HISS gives a N interstitial in baddeleyite (ZrO<sub>2</sub>) (net spin 0 μB at charge +3 and 1 μB at charge +2) (remark: this method missed its lab check) a transition level above valence band (+3/+2) of 1.54 eV and a transition level below conduction band (+3/+2) of 4.60 eV.
HSEsol predicts that a Tc atom occupying a Zn lattice site in ZnO (in its lowest form at each charge) (remark: the spin is unsure; not checked against measurements) has a transition level above valence band (+2/+1) of 2.01 eV, a pressure coefficient of the transition level's height above the valence band (+2/+1) of -3 meV/GPa and a pressure coefficient of the transition level's depth below the conduction band (+2/+1) of 18 meV/GPa.
r2SCAN+rVV10 predicts that Nb adatom on free-standing monolayer 2H-WSe<sub>2</sub> (remark: the same atoms are lower as another defect; such values missed their lab check) has a transition level above valence band (0/-1) of 1.70 eV, a transition level below conduction band (0/-1) of 0.01 eV and a transition level relative to the vacuum level (0/-1) of -3.65 eV.
DD-r2SCAN gives As on Al's site in wurtzite AlN (P63mc) (net spin 1 μB at charge -1 and 0 μB at charge -2) (remark: one charge is never the lowest (negative U)) a transition level above valence band (-1/-2) of 5.02 eV and a transition level below conduction band (-1/-2) of 1.62 eV.
r2SCAN with HSE06 band edges predicts that a Co interstitial in cubic ordered In<sub>0.25</sub>Al<sub>0.75</sub>P (P-43m) (an ordered alloy) (remark: a lower state may be missing; less sure for a partly filled d or f shell; the host's gap may be too narrow) has a transition level above valence band (+2/+1) of 0.41 eV, a transition level below conduction band (+2/+1) of 2.00 eV, a transition level above valence band (+1/0) of 1.61 eV, a transition level below conduction band (+1/0) of 0.79 eV, a transition level above valence band (0/-1) of 2.14 eV and a transition level below conduction band (0/-1) of 0.27 eV.
DFT-r2SCAN gives the complex formed by a Li atom occupying a Ga lattice site and a Zn atom occupying a Ga lattice site in GaN (in its lowest form at each charge) (remark: the pair may not be bound; not checked against measurements) a transition level above valence band (-2/-3) of 1.58 eV, a pressure coefficient of the transition level's height above the valence band (-2/-3) of 6 meV/GPa and a pressure coefficient of the transition level's depth below the conduction band (-2/-3) of 30 meV/GPa.
DFT-r2SCAN predicts that Zr on In's site next to interstitial O in bixbyite In2O3 (Ia-3) (in its lowest form at each charge) (remark: not checked against measurements) has a transition level above valence band (+1/-1) of 1.25 eV, a pressure coefficient of the transition level's height above the valence band (+1/-1) of -1 meV/GPa and a pressure coefficient of the transition level's depth below the conduction band (+1/-1) of 35 meV/GPa.
DD-r2SCAN gives C on O's site next to Ga on Si's site in alpha-quartz SiO2 (P3221) (in its lowest form at each charge) (remark: the pair may not be bound; not checked against measurements) a transition level above valence band (-1/-2) of 8.00 eV.
G₀W₀@r2SCAN + r2SCAN+rVV10 relaxation energies gives an Ir atom occupying an Al lattice site in tetragonal ordered AlSb<sub>0.5</sub>As<sub>0.5</sub> (P-4m2) (an ordered alloy) (remark: spin-orbit coupling matters here, and is left out; less sure for a partly filled d or f shell; not converged with the cell's size; not checked against measurements) a transition level above valence band (+1/0) of 0.48 eV.
r2SCAN with HSE06 band edges gives an Ag atom occupying a Hf lattice site in hafnon (HfSiO<sub>4</sub>) (remark: less sure for a partly filled d or f shell; the host's gap may be too narrow) a transition level above valence band (0/-1) of 1.19 eV, a transition level below conduction band (0/-1) of 6.05 eV, a transition level above valence band (-1/-2) of 2.06 eV, a transition level below conduction band (-1/-2) of 5.19 eV, a transition level above valence band (-2/-3) of 4.03 eV and a transition level below conduction band (-2/-3) of 3.21 eV.
DFT-HSE06 gives In on Hf's site next to S on O's site in monoclinic HfO2 (P21/c) (in its lowest form at each charge) (remark: not checked against measurements) a transition level above valence band (+1/-1) of 2.20 eV, a pressure coefficient of the transition level's height above the valence band (+1/-1) of -1 meV/GPa and a pressure coefficient of the transition level's depth below the conduction band (+1/-1) of 1 meV/GPa.
DD-RSH-CAM gives interstitial Au in MgZnSe2 (P-4m2) (an ordered alloy) (remark: a lower state may be missing; spin-orbit coupling matters here, and is left out; less sure for a partly filled d or f shell; a charge may not be stable; this method missed its lab check) a transition level above valence band (+1/0) of 2.98 eV, a transition level below conduction band (+1/0) of 0.77 eV, a transition level above valence band (0/-1) of 3.05 eV and a transition level below conduction band (0/-1) of 0.71 eV.
DFT-r2SCAN gives a Cl atom occupying a S lattice site in tungstenite (WS<sub>2</sub>) (P6<sub>3</sub>/mmc) (net spin 0 μB at charge +1 and 1 μB at charge 0) (remark: this method missed its lab check) a transition level above valence band (+1/0) of 0.89 eV and a transition level below conduction band (+1/0) of 0.20 eV.
DFT-HSE06 predicts that Er on Ca's site in CaF2 (Fm-3m) (remark: the host's gap may be too narrow; this method missed its lab check; 4f levels left out) has a transition level above valence band (+1/0) of 8.91 eV and a transition level below conduction band (+1/0) of 0.54 eV.
HISS gives a Ge atom occupying a Hf lattice site in ordered Hf<sub>0.5</sub>Zr<sub>0.5</sub>O<sub>2</sub> (Pc) (net spin 1 μB at charge -1 and 0 μB at charge -2) (remark: one charge is never the lowest (negative U); this method missed its lab check) a transition level above valence band (-1/-2) of 4.28 eV and a transition level below conduction band (-1/-2) of 2.21 eV.
DFT-HSE06 predicts that a Zn atom occupying an Y lattice site in cubic Y<sub>2</sub>O<sub>3</sub> (on the Y site with 6 O neighbours at a mean 2.28 Å, net spin 3 μB at charge +2 and 2 μB at charge +1, in a metastable form at charge +2) (remark: the same atoms are lower as another defect; the host itself traps this carrier about as well) has a transition level above valence band (+2/+1) of 0.02 eV and a transition level below conduction band (+2/+1) of 5.64 eV.
r2SCAN+rVV10 on r2SCAN geometries predicts that an interstitial La impurity in hydrogenated silicon carbonitride dielectric (amorphous SiCN:H, [H] = 39 at.%) (mean over cells' lowest sites) (remark: not checked against measurements; the glass is a bond-switching model) has a transition level above valence band (+3/+1) of 0.39 eV.
r2SCAN+rVV10 on r2SCAN geometries predicts that a single interstitial Zn atom in a-Y<sub>2</sub>O<sub>3</sub> (mean over cells' lowest sites) (remark: not checked against measurements; a learned potential made the glass) has a transition level above valence band (+2/0) of 2.87 eV.
DFT-HSE06 gives F on Sb's site in Al4Sb3As (P-43m) (an ordered alloy) (remark: spin-orbit coupling matters here, and is left out) a transition level above valence band (+2/0) of 0.33 eV and a transition level below conduction band (+2/0) of 1.09 eV.
DFT-HSE06 gives Al on the As site in AlAs (net spin 2 μB at charge 0 and 1 μB at charge -1) a transition level above valence band (0/-1) of 1.15 eV and a transition level below conduction band (0/-1) of 0.93 eV.
r2SCAN with HSE06 band edges predicts that a Mn atom occupying an Al lattice site in monoclinic Al<sub>7</sub>BN<sub>8</sub> (Cm) (an ordered alloy, on the 4b site with 4 N neighbours at a mean 1.90 Å) (remark: less sure for a partly filled d or f shell; a charge may not be stable; the carriers may be the host's own; the host's gap may be too narrow; this method missed its lab check) has a transition level above valence band (-1/-2) of 4.81 eV and a transition level below conduction band (-1/-2) of 0.27 eV.
dielectric-dependent range-separated hybrid r2SCAN gives interstitial hydrogen within the layer of free-standing single-layer 1T-ZrSe<sub>2</sub> (remark: the same atoms are lower as another defect; such values missed their lab check) a transition level above valence band (+1/-1) of 0.80 eV, a transition level below conduction band (+1/-1) of 1.02 eV and a transition level relative to the vacuum level (+1/-1) of -5.69 eV.
r2SCAN+rVV10 predicts that cobalt atom replacing platinum in a free-standing 1T-PtS<sub>2</sub> monolayer (remark: depends on the cell's size; such values missed their lab check) has a transition level above valence band (+1/0) of -0.34 eV, a transition level below conduction band (+1/0) of 2.40 eV and a transition level relative to the vacuum level (+1/0) of -7.02 eV.
DFT-HSE06 gives the complex formed by a F atom occupying a C lattice site and Si on the C site in 4H-SiC (P6<sub>3</sub>mc) (in its lowest form at each charge) (remark: not checked against measurements) a transition level above valence band (+1/0) of 2.83 eV, a pressure coefficient of the transition level's height above the valence band (+1/0) of 12 meV/GPa and a pressure coefficient of the transition level's depth below the conduction band (+1/0) of -10 meV/GPa.
DFT-HSE06 predicts that a Ba atom occupying a Dy lattice site in cubic Dy<sub>2</sub>O<sub>3</sub> (Ia-3) (on the 8a site with 6 O neighbours at a mean 2.28 Å) (remark: the host's gap may be too narrow; not checked against measurements; 4f levels left out) has a transition level above valence band (+1/-1) of 0.86 eV and a transition level below conduction band (+1/-1) of 4.60 eV.
DD-PBE0 on r2SCAN geometries predicts that a single interstitial Ir atom in a-WO<sub>3</sub> (mean over cells' lowest sites) (remark: not checked against measurements; a learned potential made the glass; charge or spin leaves the guest in some cells; an electronic state is unsure) has a transition level above valence band (+2/+1) of 3.99 eV.
HSE06 + a hydrogenic model with r2SCAN's band mass gives Y on Ge's site in Ge4SeS3 (P-1) (an ordered alloy, on the 2i site with 3 S neighbours at a mean 2.44 Å) (remark: this method missed its lab check) a transition level above valence band (+1/0) of 1.61 eV and a transition level below conduction band (+1/0) of 0.03 eV.
DD-RSH-CAM predicts that a Fe atom occupying a Ga lattice site in tetragonal ordered Ga<sub>0.5</sub>Al<sub>0.5</sub>Sb (P-4m2) (an ordered alloy) (remark: spin-orbit coupling matters here, and is left out; may be too deep; less sure for a partly filled d or f shell; this method missed its lab check) has a transition level above valence band (0/-1) of 0.18 eV and a transition level below conduction band (0/-1) of 0.98 eV.
G₀W₀@r2SCAN + r2SCAN+rVV10 relaxation energies predicts that interstitial Pd in 3R-MoS2 (R3m) (remark: not converged with the cell's size; a lower state may be missing; less sure for a partly filled d or f shell; a charge may not be stable; not checked against measurements) has a transition level above valence band (+1/0) of -0.10 eV.
r2SCAN+rVV10 predicts that hydrogen ad-atom on a free-standing WSi<sub>2</sub>N<sub>4</sub> sheet one layer thick (remark: such values missed their lab check) has a transition level above valence band (+1/-1) of 0.79 eV, a transition level below conduction band (+1/-1) of 1.45 eV and a transition level relative to the vacuum level (+1/-1) of -4.43 eV.
DFT-r2SCAN predicts that O_i in a melt-quenched a-InGaZnO<sub>4</sub> model, dT/dt = -3 K/ps during the quench (at a site where it rests at charge 0 as a peroxide ion, with O bonded to In at 2.19 Å, In at 2.22 Å, Zn at 2.26 Å, and O bonded to Ga at 2.10 Å, Zn at 2.11 Å) (remark: a learned potential made the glass; not checked against measurements, and a related check on crystals missed; one site in one model) has a transition level above valence band (0/-2) of 0.63 eV.
DD-r2SCAN gives the complex formed by substitutional S and substitutional Se in Si (in its lowest form at each charge) a transition level above valence band (+1/0) of 0.95 eV, a pressure coefficient of the transition level's height above the valence band (+1/0) of -10 meV/GPa and a pressure coefficient of the transition level's depth below the conduction band (+1/0) of -7 meV/GPa.